First-principles data

Task: estimate the PBEsol result for Ni₅CuAu₃ (space group Imm2, No. 44).
Answer: density of states within about 0.4 eV of the Fermi energy 1.448 states/eV per atom, spin polarisation in the vicinity of the Fermi level -39.96 %, highest spin moment of any atom 0.406 μ_B and energy of mixing ΔE_mix (reference states: Ni₅Cu₄ and Ni₅Au₄, both in space group I4/mmm) 4.687 meV/atom

Q: What does LDA give for the Hg_Ga defect (site 2 of 2) in Ga₂Al₃BN₆ (space group R3, No. 146) (1-in-8 replacement) (remark: doubtful: it includes the strain energy of another functional's geometry)?
A: The substitutional energy is 5.1 eV.

Q: What does HSE06 give for the neutral V_O defect (site 3 of 3) in CaMoSiO₅ (space group C2/c, No. 15) (32 atoms per supercell)?
A: The theoretical E_LUMO − E_HOMO is 1.078 eV and the highest spin moment of any atom is 1.211 μ_B.

Task: estimate the HSE06 result for the (11-20) surface of BaSiF6 (space group R-3m) (14.4 Å film).
Answer: electron affinity 1.1 eV

Task: estimate the PET-MAD-S 1.6+D3(BJ) (machine-learned potential) result for the (100) surface of InGaSSe (space group Pmn21) (9.7 Å film).
Answer: surface energy per unit area 0.7 J m-2

Task: estimate the HSE06 result for the neutral V_Si defect (site 2 of 3) in Ca₂TaPt₃Si₄ (space group P4̄m2, No. 115) (40 atoms per supercell).
Answer: density of states within about 0.4 eV of the Fermi energy 0.361 states/eV per atom

Task: estimate the r²SCAN+SOC result for Ir₃Si (space group I4/mcm, No. 140).
Answer: density of states within about 0.2 eV of the Fermi energy 0.547 states/eV per atom

Q: What does rev-vdW-DF2 give for the Ca_Na defect in double perovskite Cs₂NaYbCl₆ (1-in-4 replacement)?
A: The density of states within about 0.4 eV of the Fermi energy is 0.373 states/eV per atom.

Q: What does PBEsol give for the Ga_Zn defect in Sr₄Zn₂AlSi₅ (space group P6̄m2, No. 187) (1-in-6 replacement) (remark: doubtful: the cells may differ in a second way, such as a distortion that only some of them made, so their differences needn't come from the stated change)?
A: The density of states within about 0.4 eV of the Fermi energy is 0.387 states/eV per atom.

Q: What does HSE12s give for Au₃Ag₂In(112̄0) (space group P6̄m2, No. 187) (7.4 Å slab)?
A: The theoretical band-gap energy is 0.0 eV.

Task: estimate the r2SCAN result for the (010) surface of VMoAs4 (space group Cm) (9.8 Å film).
Answer: average nearest-neighbor distance ⟨dNN⟩ 2.504 Å, slab thickness between the outermost nuclei 8.614 Å and shortest interatomic contact 2.398 Å

Q: What does HISS give for PtNi₃(101̄0) (space group R3̄m, No. 166) (6.0 Å slab)?
A: The density of states within about 0.2 eV of the Fermi energy is 0.274 states/eV per atom, the spin polarisation in the vicinity of the Fermi level is -17.45 % and the highest spin moment of any atom is 1.373 μ_B.